{"formula": "CaCd2O3", "sg": "P-3m1, no. 164", "xc": "DFT-LDA", "volume [Å³/atom]": 12.6}